- C2I4O2Pt2 [C2/c], at 1 GPa: GW (G0W0@r²SCAN) theoretical direct band gap 3.128 eV